DFT results

BaThP2O8 (C2/c), neutral Th vacancy, 48-atom cell, from the pure elements by SevenNet-0 (machine-learned potential) => formation energy 17.47 eV
Cd3Se2Te (P31m) by LDA => calculated gap between filled and empty levels 0.152 eV
Sn4Si4CGe7 (Pm) by GGA-PBEsol => lattice constant a 8.072 Å, lattice constant b 4.008 Å, lattice constant c 12.03 Å
fluorite-type AuIn2, Hg-on-Au substitution (HgAu), 1 in every 8 substituted by GGA-PBEsol => density of states within about 0.4 eV of the Fermi level 0.323 states/eV per atom
SrHf3N4 (P6_3/mmc), P-on-N substitution (PN) (6-fold site), 1 in every 24 substituted by r²SCAN => lattice constant a 3.280 Å, lattice constant c 22.46 Å, mean distance from the doped site to its 6 nearest neighbours 2.482 Å, change in volume per atom 2.283 %
Au6In (P4/mmm), Cd-on-In substitution (CdIn), 1 in every 4 substituted by HSE (remark: doubtful: the k-mesh, or the interpolation on it, may be too coarse) => density of states within about 0.4 eV of the Fermi level 0.259 states/eV per atom
Co2PdNi3 (C2/m), (010) facet, 11.4 Å slab by GGA-PBEsol => net magnetic moment 1.00 μB/atom
CoCuPt2NiAl5 (Amm2) by HSE12 => calculated band gap 0.00 eV
ZnB2CrO6 (R-3), neutral Zn on the Cr site (ZnCr), 40-atom host supercell, chemical potentials taken from the elemental phases by GGA-PBEsol => formation energy 3.22 eV
BaIrPdIn2 (P4/nmm), (100) facet, 4.7 Å slab by r²SCAN => mean distance to the nearest neighbour 2.787 Å, distance between the film's outermost nuclei 3.238 Å, shortest distance between two atoms 2.664 Å
Ca3PbH2 (Cmcm), (110) facet, 20.8 Å slab by PET-MAD-S 1.6 (machine-learned potential) => surface energy 0.81 J/m2
Hf3Mn2Ag (P4/mmm), (110) facet, 4.4 Å slab by WC => net magnetic moment 0.45 μB/atom